DFT results

Formula & Symmetry & Method & Remark & Result \\
\hline
CuNiRhO$_4$ & Imma & r2SCAN+U & - & site moments (Cu) 0.57 μB; site moments (Ni) -1.48 μB; site moments (Rh) 0.40 μB \\
La$_3$Au$_3$Sb$_4$ & I$\bar{4}$3d & r2SCAN+rVV10 & - & mean Bader charge (La) 1.63 e; mean Bader charge (Au) -1.00 e; mean Bader charge (Sb) -0.47 e \\
Mg$_4$Ru & I4/m & r2SCAN & - & quadrupole coupling size (Ru) 52.9 MHz; highest NQR line (Ru) 15.9 MHz \\
Sc$_6$WO$_{12}$ & R$\bar{3}$ & r2SCAN & - & electrons per atom (filled shells, Sc 3d) 1.2; band centre from the valence band top (filled shells, Sc 3d) -2.38 eV; electrons per atom (filled shells, W 5d) 3.0; band centre from the valence band top (filled shells, W 5d) -4.36 eV; electrons per atom (filled shells, O 2p) 4.9; band centre from the valence band top (filled shells, O 2p) -1.99 eV \\
C$_{10}$H$_{12}$N$_2$O$_6$S$_2$ & P2$_1$/c & HSE06 & - & theoretical least direct gap 3.59 eV; theoretical band gap with spin-orbit coupling 3.59 eV \\
HfRh$_4$Zn$_2$In & P4/mmm & r2SCAN & - & electrons per atom (filled shells, In 5s) 1.1; band centre from the Fermi level (filled shells, In 5s) -6.70 eV; electrons per atom (filled shells, In 5p) 2.4; band centre from the Fermi level (filled shells, In 5p) -3.73 eV \\
AuInGeSe$_3$ & Cmcm & r2SCAN & - & distance to the next valence band 0.35 eV \\
C$_6$H$_2$Cl$_4$ & P2$_1$/c & r2SCAN+rVV10 & - & mean Bader basin volume (C) 9.6 Å³; mean Bader basin volume (H) 6.2 Å³; mean Bader basin volume (Cl) 28.3 Å³ \\
C6H24B2CrN2 & C2/c & r2SCAN+rVV10 & - & energy above hull 243 meV/atom; cohesive energy 3.80 eV/atom; density 1.19 g/cm³ \\
LiMgF$_3$ & R3c & r2SCAN & - & distance to the next valence band 0.00 eV \\
C$_{12}$H$_{22}$Br$_2$MgN$_{10}$O$_6$ & P$\bar{1}$ & r2SCAN+rVV10 & - & quadrupole coupling size (Br) 37.5 MHz; highest NQR line (Br) 20.2 MHz \\
Sc$_2$ZnN & Cmcm & r2SCAN & - & permittivity at 633 nm (ε1) 1.4; permittivity at 633 nm (ε2) 12 \\
RbNiInBr$_6$ & P312 & r2SCAN+U+rVV10 shifted to the HSE06 gap & - & onset of direct absorption at 1 per μm 3.88 eV; theoretical onset above band gap 0.06 eV; onset of direct absorption at 10 per μm 3.94 eV; direct absorption at 589 nm 0.00 per μm; efficiency of an ideal solar cell 0.5 μm thick by direct absorption 0.1 % \\
RbCuFe(PO$_4$)$_2$ & P2$_1$/c & r2SCAN+U & - & energy of formation -2.18 eV per atom \\
ZrSi64 & P-43m & r2SCAN & metallic, and in good metals electrons carry most of the heat & bulk over shear modulus 1.64; longitudinal sound speed 8.51 km/s; transverse sound speed 4.94 km/s; mean sound speed 5.48 km/s; Debye temperature 600 K; minimum lattice thermal conductivity 1.4 W/(m K) \\
VFe2Ir5 & Fmm2 & r2SCAN & - & field gradient Vzz (V) -2.21 ×10²¹ V/m²; field gradient's asymmetry (V) 0.90; quadrupole coupling size (V) 2.78 MHz; highest NQR line (V) 0.544 MHz; field gradient Vzz (Fe) 3.18 ×10²¹ V/m²; field gradient's asymmetry (Fe) 0.40 \\
MgAu$_6$ & P4/mmm & r2SCAN & - & reflectance (450 nm) 51 %; reflectance (550 nm) 67 %; reflectance (633 nm) 77 %; reflectance (650 nm) 78 % \\
C$_{15}$H$_{13}$N$_3$ & P2$_1$ & r2SCAN+rVV10 & - & mean Bader charge (C) 0.05 e; mean Bader charge (H) 0.07 e; mean Bader charge (N) -0.55 e \\
Ba$_3$SrAg$_4$ & Pm & r2SCAN & - & bulk modulus 25 GPa \\
CaLaCu$_2$Ga$_2$ & P$\bar{3}$m1 & r2SCAN & - & unscreened plasma energy of free electrons 4.73 eV; least unscreened plasma energy over polarisations 3.65 eV; lowest plasmon 12.55 eV; plasmonic quality −ε1/ε2 at 633 nm 1.1; sunlight absorbed by an opaque piece 34 %; daylight through a 10 nm film 46 % \\
VW$_2$Pt$_8$ & C2/m & r2SCAN & - & volume 15.1 Å³ per atom \\
LaRhPdSnSb & P4/nmm & r2SCAN & - & net moment 0.08 μB per atom \\
AmSe2Br2 & C2/m & r2SCAN+rVV10 & - & theoretical band gap 0.00 eV \\
Pu$_2$Tc$_2$Ge$_2$C & C2/m & r2SCAN & - & electrons per atom (filled shells, Pu 6d) 2.3; electrons per atom (filled shells, Pu 5f) 5.3; band centre from the Fermi level (filled shells, Pu 5f) -1.10 eV; electrons per atom (filled shells, Tc 4d) 6.0; band centre from the Fermi level (filled shells, Tc 4d) -2.66 eV; electrons per atom (filled shells, Ge 4s) 1.2 \\
V$_7$S$_8$ & C2 & HSE06 & - & theoretical band gap 0.83 eV \\
NbFeGe & P4/nmm & r2SCAN & - & permittivity at 633 nm (ε1) 2.4; permittivity at 633 nm (ε2) 23 \\
Ni$_2$Bi$_3$ & R$\bar{3}$c & r2SCAN & - & electrons per atom (filled shells, Ni 3d) 8.9; band centre from the Fermi level (filled shells, Ni 3d) -1.94 eV; electrons per atom (filled shells, Bi 6s) 1.9; band centre from the Fermi level (filled shells, Bi 6s) -11.13 eV; electrons per atom (filled shells, Bi 6p) 3.3; band centre from the Fermi level (filled shells, Bi 6p) -3.18 eV \\
Cs$_2$LiYBi$_2$ & Ibam & r2SCAN+rVV10 & - & nearest neighbours (Y–Bi) 3.08 Å; nearest neighbours (Li–Bi) 3.10 Å; nearest neighbours (Cs–Bi) 3.85 Å \\
C$_{13}$H$_{14}$Cl$_2$SiZr & P$\bar{1}$ & r2SCAN+rVV10 & - & elastic constant (C45) -0.7 GPa; elastic constant (C46) 3.3 GPa; elastic constant (C56) -0.8 GPa \\
Na3Ag2SbO6 & C2/m & r2SCAN & - & electrons per atom (filled shells, O 2p) 5.1; band centre from the valence band top (filled shells, O 2p) -2.85 eV \\
CaHfRu$_6$B$_4$ & Pmmm & r2SCAN & - & permittivity at 633 nm (ε1) -0.64; permittivity at 633 nm (ε2) 13 \\
ScAgGa$_4$ & Immm & r2SCAN & - & mean Bader basin volume (Sc) 11.6 Å³; mean Bader basin volume (Ag) 19.4 Å³; mean Bader basin volume (Ga) 18.4 Å³ \\